1. a-In-Zn-O (cation ratio In:Zn = 1:1), O atom (bonded to 4 In; 3.38 Å from the defect) at an O vacancy holding two H (charge +2; as one H on metal and a hydroxyl; the missing O was bonded to 3 In and 1 Zn; nearest metals Zn at 1.9 Å, In at 2.2 Å, In at 2.2 Å, In at 2.7 Å and Zn at 3.3 Å): DFT-r2SCAN (remark: such values missed their lab check; a learned potential made the glass; the structure isn't a minimum in HSE06) C_Q(¹⁷O) -0.82 MHz, electric field gradient asymmetry parameter 0.49
2. low-density non-crystalline InGaZnO₄ (mass density 5.53 g/cm³), O atom (bonded to 1 In, 1 Ga and 1 Zn; 3.08 Å from the defect) at interstitial H (charge +1; as a hydroxyl; nearest metals Ga at 2.4 Å, In at 2.7 Å, Ga at 2.8 Å, Zn at 2.9 Å and Ga at 2.9 Å): DFT-r2SCAN (remark: such values missed their lab check; a learned potential made the glass) C_Q(¹⁷O) 5.10 MHz, electric field gradient asymmetry parameter 0.46
3. amorphous 1:1:2 indium-gallium-zinc oxide, O atom (bonded to 3 In; 3.54 Å from the defect) at an O vacancy holding one H (charge -1; as H on metal; the missing O was bonded to 3 In and 1 Zn; nearest metals Zn at 1.9 Å, In at 2.2 Å, In at 2.6 Å, In at 3.1 Å and Zn at 3.7 Å): DFT-r2SCAN (remark: such values missed their lab check; a learned potential made the glass; metals trap two of the electrons, and in HSE06 such forms are almost never as stable as charge +1; includes a lasting rearrangement of the glass) C_Q(¹⁷O) 3.69 MHz, electric field gradient asymmetry parameter 0.52
4. amorphous 4:2:3 indium-gallium-zinc oxide, O atom (bonded to 1 In and 2 Zn; 2.61 Å from the defect) at interstitial H (charge -1; as H on metal; nearest metals Zn at 1.7 Å, In at 2.0 Å, Zn at 2.4 Å, Ga at 3.2 Å and In at 3.2 Å): DFT-r2SCAN (remark: such values missed their lab check; a learned potential made the glass; usually not the lowest form at this charge) C_Q(¹⁷O) 4.00 MHz, electric field gradient asymmetry parameter 0.23
5. amorphous 1:3:2 indium-gallium-zinc oxide, O atom (bonded to 1 In and 2 Ga at 1.82 to 2.17 Å), pristine, quenched model 5: DFT-r2SCAN (remark: such values missed their lab check; a learned potential made the glass) C_Q(¹⁷O) 4.40 MHz, electric field gradient asymmetry parameter 0.77
6. amorphous 4:1:1 indium-gallium-zinc oxide, O atom (bonded to 3 In and 1 Zn; 3.67 Å from the defect) at an O vacancy holding one H (charge +1; as H on metal; the missing O was bonded to 2 In, 1 Ga and 1 Zn; nearest metals In at 2.1 Å, Ga at 2.1 Å, In at 2.2 Å, Zn at 2.4 Å and Zn at 3.4 Å): HSE06 on r²SCAN geometries (remark: such values missed their lab check; a learned potential made the glass) C_Q(¹⁷O) -2.91 MHz
7. a-In-Ga-O (cation ratio In:Ga = 3:1), O atom (bonded to 2 In and 1 Ga; to 3 In and 1 Ga without the defect; 3.43 Å from the defect) at interstitial H (charge -1; as H on metal; nearest metals In at 1.8 Å, In at 2.0 Å, Ga at 2.4 Å, In at 2.9 Å and In at 3.5 Å): LAK on r²SCAN geometries (remark: such values missed their lab check; a learned potential made the glass; usually not the lowest form at this charge; includes a lasting rearrangement of the glass) C_Q(¹⁷O) 3.46 MHz
8. amorphous 5:1:3 indium-gallium-zinc oxide, O atom (bonded to 2 In and 2 Zn; 3.26 Å from the defect) at an O vacancy (charge +2; the missing O was bonded to 2 In and 2 Zn; nearest metals Zn at 2.3 Å, In at 2.6 Å, Zn at 2.8 Å, In at 2.8 Å and Ga at 3.1 Å): LAK on r²SCAN geometries (remark: such values missed their lab check; a learned potential made the glass; includes a lasting rearrangement of the glass) C_Q(¹⁷O) 2.95 MHz
9. amorphous 1:1:4 indium-gallium-zinc oxide, O atom (bonded to 1 Ga and 2 Zn at 1.86 to 1.98 Å), pristine, quenched model 1: r²SCAN with semicore states (remark: such values missed their lab check; a learned potential made the glass) C_Q(¹⁷O) 5.22 MHz
10. amorphous Ga₂O₃ (a-Ga₂O₃), O atom (bonded to 3 Ga; 3.16 Å from the defect) at an O vacancy holding two H (charge +2; as one H on metal and a hydroxyl; the missing O was bonded to 3 Ga; nearest metals Ga at 1.8 Å, Ga at 1.9 Å, Ga at 2.2 Å, Ga at 2.8 Å and Ga at 2.9 Å): DFT-r2SCAN (remark: such values missed their lab check; a learned potential made the glass) C_Q(¹⁷O) 4.93 MHz, electric field gradient asymmetry parameter 0.33
11. amorphous 2:1:2 indium-gallium-zinc oxide, O atom (bonded to 2 In, 1 Ga and 1 Zn; 3.27 Å from the defect) at an O vacancy (charge +2; the missing O was bonded to 3 In and 1 Zn; nearest metals In at 2.1 Å, Zn at 2.1 Å, In at 2.3 Å, In at 2.7 Å and In at 3.3 Å): LAK on r²SCAN geometries (remark: such values missed their lab check; a learned potential made the glass; the sign means little, as η is near 1) C_Q(¹⁷O) -1.33 MHz
12. amorphous In₂O₃ (a-In₂O₃), O atom (bonded to 3 In; to 4 In without the defect; 3.91 Å from the defect) at an O vacancy (charge +2; the missing O was bonded to 4 In; nearest metals In at 2.2 Å, In at 2.4 Å, In at 2.4 Å, In at 2.7 Å and In at 4.0 Å): DFT-r2SCAN (remark: such values missed their lab check; a learned potential made the glass) C_Q(¹⁷O) 3.97 MHz, electric field gradient asymmetry parameter 0.83
13. amorphous 3:1:2 indium-gallium-zinc oxide, O atom (bonded to 3 In and 1 Zn; 3.86 Å from the defect) at interstitial H (charge -1; as H on metal; nearest metals In at 1.7 Å, In at 3.1 Å, In at 3.3 Å, Ga at 3.6 Å and Zn at 3.7 Å): DFT-r2SCAN (remark: such values missed their lab check; a learned potential made the glass; usually not the lowest form at this charge) C_Q(¹⁷O) -3.43 MHz, electric field gradient asymmetry parameter 0.82
14. amorphous 2:2:1 indium-gallium-zinc oxide, O atom (bonded to 4 In; 3.04 Å from the defect) at interstitial H (charge -1; as H on metal; nearest metals Zn at 1.9 Å, In at 1.9 Å, In at 2.1 Å, In at 3.2 Å and In at 3.3 Å): DFT-r2SCAN (remark: such values missed their lab check; a learned potential made the glass; usually not the lowest form at this charge) C_Q(¹⁷O) 1.50 MHz, electric field gradient asymmetry parameter 0.66
15. amorphous In-Zn oxide (In:Zn = 1:3), O atom (bonded to 3 In and 1 Zn; 2.63 Å from the defect) at an O vacancy holding two H (charge +2; as one H on metal and a hydroxyl; the missing O was bonded to 1 In and 3 Zn; nearest metals Zn at 2.0 Å, Zn at 2.3 Å, Zn at 2.4 Å, In at 2.4 Å and Zn at 3.2 Å): HSE06 on r²SCAN geometries (remark: such values missed their lab check; a learned potential made the glass; the sign means little, as η is near 1) C_Q(¹⁷O) 3.32 MHz
16. amorphous 2:1:1 indium-gallium-zinc oxide, O atom (bonded to 1 In, 1 Ga and 1 Zn; 2.92 Å from the defect) at an O vacancy holding one H (charge -1; as H on metal; the missing O was bonded to 2 In and 2 Zn; nearest metals Zn at 1.5 Å, Zn at 2.1 Å, In at 2.5 Å, In at 2.5 Å and In at 2.9 Å): DFT-r2SCAN (remark: such values missed their lab check; a learned potential made the glass; it may ionize in a larger cell; metals trap two of the electrons, and in HSE06 such forms are almost never as stable as charge +1; includes a lasting rearrangement of the glass) C_Q(¹⁷O) 4.47 MHz, electric field gradient asymmetry parameter 0.57
17. a-Ga-Zn-O (cation ratio Ga:Zn = 2:1), O atom (bonded to 3 Ga; 3.75 Å from the defect) at interstitial H (charge +1; as a hydroxyl; nearest metals Ga at 2.4 Å, Zn at 2.5 Å, Zn at 2.5 Å, Ga at 2.7 Å and Ga at 2.8 Å): HSE06 on r²SCAN geometries (remark: such values missed their lab check; a learned potential made the glass) C_Q(¹⁷O) 6.36 MHz
18. amorphous 2:3:1 indium-gallium-zinc oxide, O atom (bonded to 2 In and 1 Ga; to 3 In and 1 Ga without the defect; 2.12 Å from the defect) at an O vacancy holding two H (charge +2; as one H on metal and a hydroxyl; the missing O was bonded to 1 In and 2 Ga; nearest metals Ga at 2.0 Å, In at 2.0 Å, Ga at 2.5 Å, Zn at 3.5 Å and Ga at 3.5 Å): LAK on r²SCAN geometries (remark: such values missed their lab check; a learned potential made the glass; the sign means little, as η is near 1) C_Q(¹⁷O) 4.30 MHz
19. amorphous 1:3:6 indium-gallium-zinc oxide, O atom (bonded to 3 Ga at 1.83 to 2.05 Å), pristine, quenched model 3: LAK on r²SCAN geometries (remark: such values missed their lab check; a learned potential made the glass) C_Q(¹⁷O) 4.98 MHz
20. a-In-Zn-O (cation ratio In:Zn = 1:5), O atom (bonded to 4 Zn; 3.02 Å from the defect) at an O vacancy (charge 0; the missing O was bonded to 1 In and 3 Zn; nearest metals Zn at 1.7 Å, Zn at 1.8 Å, Zn at 2.1 Å, In at 2.2 Å and Zn at 2.9 Å): LAK on r²SCAN geometries (remark: such values missed their lab check; a learned potential made the glass; it may ionize in a larger cell) C_Q(¹⁷O) -2.43 MHz
21. a-In-Ga-O (cation ratio In:Ga = 1:5), O atom (bonded to 1 In and 2 Ga; 3.26 Å from the defect) at an O vacancy (charge 0; the missing O was bonded to 1 In and 2 Ga; nearest metals In at 1.5 Å, Ga at 1.8 Å, Ga at 2.5 Å, Ga at 3.4 Å and Ga at 3.7 Å): HSE06 on r²SCAN geometries (remark: such values missed their lab check; a learned potential made the glass) C_Q(¹⁷O) 5.48 MHz
22. a-Ga-Zn-O (cation ratio Ga:Zn = 1:1), O atom (bonded to 2 Ga and 1 Zn; 2.99 Å from the defect) at an O vacancy holding one H (charge -1; as H on metal; the missing O was bonded to 1 Ga and 3 Zn; nearest metals Ga at 1.5 Å, Zn at 1.7 Å, Zn at 1.8 Å, Zn at 2.0 Å and Ga at 3.3 Å): DFT-r2SCAN (remark: such values missed their lab check; a learned potential made the glass; metals trap two of the electrons, and in HSE06 such forms are almost never as stable as charge +1) C_Q(¹⁷O) 4.22 MHz, electric field gradient asymmetry parameter 0.56
23. a-In-Ga-O (cation ratio In:Ga = 2:1), O atom (bonded to 4 In; 3.60 Å from the defect) at an O vacancy (charge 0; the missing O was bonded to 3 In and 1 Ga; nearest metals In at 1.7 Å, In at 2.0 Å, Ga at 2.2 Å, In at 2.7 Å and Ga at 3.3 Å): HSE06 on r²SCAN geometries (remark: such values missed their lab check; a learned potential made the glass; includes a lasting rearrangement of the glass) C_Q(¹⁷O) 2.36 MHz
24. a-In-Ga-O (cation ratio In:Ga = 1:1), O atom (bonded to 3 In and 1 Ga; 2.88 Å from the defect) at an O vacancy holding one H (charge +1; as H on metal; the missing O was bonded to 3 In; nearest metals In at 2.0 Å, In at 2.1 Å, In at 2.5 Å, Ga at 3.2 Å and In at 3.5 Å): LAK on r²SCAN geometries (remark: such values missed their lab check; a learned potential made the glass) C_Q(¹⁷O) 1.87 MHz